a-Al2O3 on a-InGaZn4O7, O atom (bonded to 1 H at 0.97 Å, 3 Zn at 2.07 to 2.27 Å and 1 In at 2.39 Å; bonded to the added H; 7.0 Å into the amorphous InGaZn4O7 from the interface) at N on O's site with added H (charge +5; spin moment 1 μB; 6.7 Å into the amorphous InGaZn4O7 from the interface) in a stack / PBEsol ΔSCF on HSE06 geometries (remark: atoms' shifts narrowly missed their lab check; one small model of the interface; the mean of any spin-split line; includes a wider rearrangement of the stack; an unsure alignment; atoms move off their sites) / XPS binding-energy shift of O 1s from the same atom's defect-free value: 2.43 eV
Si(110) with a monolayer of F (one on each outermost Si atom), etch step (*Si)(*SiF)2SiF + Cl(g) → (*Si)(*SiF)SiClF + *SiF• (Cl• breaking the Si-Si chain bond), cell area 1.25 nm² / r2SCAN+rVV10 (remark: this method missed its lab check on barriers; a barrierless path may exist; a lower path may exist; any barrier to the etchant's arrival is left out; other bonds change too; semilocal DFT tends to lower or remove radicals' barriers; the saddle covers only a later part of the step; the saddle may be that of another motion) / energy barrier measured from the path's initial state: 1.32 eV
amorphous In-Zn oxide (In:Zn = 1:2), O atom (bonded to 1 In and 3 Zn; 2.58 Å from the defect) at interstitial H (charge -1; as H on metal; nearest metals Zn at 1.7 Å, Zn at 2.0 Å, In at 2.0 Å, In at 2.8 Å and Zn at 3.3 Å) / LAK on r2SCAN geometries (remark: such values missed their lab check; a learned potential made the glass; it may ionize in a larger cell; usually not the lowest form at this charge; the sign means little, as η is near 1) / ¹⁷O quadrupolar coupling constant C_Q: -2.71 MHz
Ge(111), with one Br on each top Ge atom, etch step (*Ge)2GeBr2 + HF(g) → (*Ge)GeBr2F + *GeH (HF breaking the Ge-Ge back bond; once the site has reacted with 1 Br2), 1.25 nm² cell / r2SCAN+rVV10 (remark: not checked against measurements; an adsorbed atom starts beneath the surface; includes the strain of a crowded layer; its electronic state is in doubt; other bonds change too; the path was followed in a higher electronic state) / reaction energy from the separated reactants to the product: -1.36 eV
vapor-phase conversion of Ti(CH3)Cl3 to Ti(N(CH3)2)(CH3)Cl2 by protonolysis with HN(CH3)2 (byproduct HCl) / PBE0-D3(BJ)//ωB97X-D3(BJ) (remark: the same calculation in ωB97M-V missed its lab check on activation energies; the saddle lies below the separated products) / ΔH‡(298 K) relative to separated reactants on the singlet surface: 40.5 kJ mol⁻¹
amorphous In-Ga-Zn oxide (In:Ga:Zn = 2:3:1), O atom (bonded to 3 Ga at 1.91 to 1.96 Å), defect-free, quenched sample 4 / r2SCAN with semicore states (remark: such values missed their lab check; a learned potential made the glass; the sign means little, as η is near 1) / ¹⁷O quadrupolar coupling constant C_Q: 4.18 MHz
β-Si3N4(0001) with 6.0 NH2 and 6.0 NH per nm², band of the Si-N stretch of NH2 bonded to Si (one mode per cell) at the reacting site after the step N-H* + SiH3(NiPr2) → N-SiH3* + HNiPr2, 1.5 nm² cell / r2SCAN+rVV10 (remark: such values missed their lab check in r2SCAN+rVV10; the product may have lower forms) / ν̃_harm: 840 cm^-1 / ω_harm (D in place of H): 797 cm^-1
pristine AlN (10-10) facet, C atom (bonded to 2 H and 2 C; one of 2 alike) of intact adsorbed Ru(EtCp)2, adsorption density 0.59 nm⁻² / r2SCAN on r2SCAN+rVV10 geometries (remark: partly dissociated, with a bond stretched by over 18%) / Q_Bader of C (ground state): 0.05 e / Bader charge of C with the core hole (hole charge included): -1.11 e / Bader electrons gained by the adsorbate upon core-hole creation (overestimates the charge transfer): 0.19 / range (max − min) of C 1s shifts over like atoms in the initial-state approximation: 0.15 eV